Simulation summary

formula; space group; method; result
ordered Ta1.5Nb0.5N3; No. 35; DFT (r2SCAN); "highest zone-centre line's slope with pressure 3.42 cm⁻¹ per GPa; highest zone-centre line's Grüneisen parameter 1.53; highest Raman-active line's slope with pressure 3.42 cm⁻¹ per GPa; least Grüneisen parameter of a zone-centre line above 50 cm⁻¹ 1.15; bulk modulus under hydrostatic pressure 349 GPa; highest vibration at Γ, without the longitudinal shift 778 cm⁻¹"
BeAuScS3; P3m1; DFT (r2SCAN); "highest zone-centre line's slope with pressure 7.34 cm⁻¹ per GPa; highest zone-centre line's Grüneisen parameter 0.90; highest Raman-active line's slope with pressure 7.34 cm⁻¹ per GPa; least Grüneisen parameter of a zone-centre line above 50 cm⁻¹ -0.62; bulk modulus under hydrostatic pressure 73 GPa; highest vibration at Γ, without the longitudinal shift 592 cm⁻¹"
K2Li2SiSe4; No. 21; DFT (r2SCAN); "highest zone-centre line's slope with pressure 12.36 cm⁻¹ per GPa; highest zone-centre line's Grüneisen parameter 0.57; highest Raman-active line's slope with pressure 12.36 cm⁻¹ per GPa; least Grüneisen parameter of a zone-centre line above 50 cm⁻¹ 0.20; bulk modulus under hydrostatic pressure 21 GPa"
double perovskite K2NaGaF6; -; DFT-PBEsol; "highest zone-centre line's slope with pressure 10.41 cm⁻¹ per GPa; highest zone-centre line's Grüneisen parameter 0.90; highest Raman-active line's slope with pressure 10.41 cm⁻¹ per GPa; least Grüneisen parameter of a zone-centre line above 50 cm⁻¹ 0.39; bulk modulus under hydrostatic pressure 47 GPa; highest vibration at Γ, without the longitudinal shift 539 cm⁻¹"
LuMg2Ga2; No. 139; DFT (r2SCAN); "highest zone-centre line's slope with pressure 6.78 cm⁻¹ per GPa; highest zone-centre line's Grüneisen parameter 1.36; highest Raman-active line's slope with pressure 6.78 cm⁻¹ per GPa; least Grüneisen parameter of a zone-centre line above 50 cm⁻¹ 1.24; bulk modulus under hydrostatic pressure 64 GPa"
KBC7; No. 187; DFT (r2SCAN); "highest zone-centre line's slope with pressure 7.89 cm⁻¹ per GPa; highest zone-centre line's Grüneisen parameter 0.27; highest Raman-active line's slope with pressure 7.89 cm⁻¹ per GPa; least Grüneisen parameter of a zone-centre line above 50 cm⁻¹ -0.06; bulk modulus under hydrostatic pressure 52 GPa; highest vibration at Γ, without the longitudinal shift 1516 cm⁻¹"
KB6; No. 221; DFT (r2SCAN); "highest zone-centre line's slope with pressure 12.17 cm⁻¹ per GPa; highest zone-centre line's Grüneisen parameter 1.39; highest Raman-active line's slope with pressure 12.17 cm⁻¹ per GPa; least Grüneisen parameter of a zone-centre line above 50 cm⁻¹ -0.11; bulk modulus under hydrostatic pressure 140 GPa; highest vibration at Γ, without the longitudinal shift 1224 cm⁻¹"
MoAl5; No. 182; DFT (r2SCAN); "highest zone-centre line's slope with pressure 4.39 cm⁻¹ per GPa; highest zone-centre line's Grüneisen parameter 1.39; highest Raman-active line's slope with pressure 4.33 cm⁻¹ per GPa; least Grüneisen parameter of a zone-centre line above 50 cm⁻¹ 1.13; bulk modulus under hydrostatic pressure 133 GPa; highest vibration at Γ, without the longitudinal shift 420 cm⁻¹"
ordered K0.25Na0.75S; No. 187; DFT (r2SCAN); "highest zone-centre line's slope with pressure 4.99 cm⁻¹ per GPa; highest zone-centre line's Grüneisen parameter 0.28; highest Raman-active line's slope with pressure 4.63 cm⁻¹ per GPa; least Grüneisen parameter of a zone-centre line above 50 cm⁻¹ 0.26; bulk modulus under hydrostatic pressure 26 GPa; highest vibration at Γ, without the longitudinal shift 462 cm⁻¹"
post-perovskite NaMgF3; -; DFT (r2SCAN); "highest zone-centre line's slope with pressure 6.41 cm⁻¹ per GPa; highest zone-centre line's Grüneisen parameter 0.90; slope with pressure of the highest Raman-active line 7.46 cm⁻¹ per GPa; least Grüneisen parameter of a zone-centre line above 50 cm⁻¹ 0.36; bulk modulus under hydrostatic pressure 70 GPa; highest vibration at Γ, without the longitudinal shift 503 cm⁻¹"
CsTa(BO3)2; No. 166; DFT (r2SCAN); "highest zone-centre line's slope with pressure 6.93 cm⁻¹ per GPa; highest zone-centre line's Grüneisen parameter 0.21; highest Raman-active line's slope with pressure 6.93 cm⁻¹ per GPa; least Grüneisen parameter of a zone-centre line above 50 cm⁻¹ -0.14; bulk modulus under hydrostatic pressure 37 GPa; highest vibration at Γ, without the longitudinal shift 1232 cm⁻¹"
CsBeF3; No. 36; DFT (r2SCAN); "highest zone-centre line's slope with pressure 15.47 cm⁻¹ per GPa; highest zone-centre line's Grüneisen parameter 0.31; highest Raman-active line's slope with pressure 15.47 cm⁻¹ per GPa; least Grüneisen parameter of a zone-centre line above 50 cm⁻¹ -0.01; bulk modulus under hydrostatic pressure 18 GPa; highest vibration at Γ, without the longitudinal shift 919 cm⁻¹"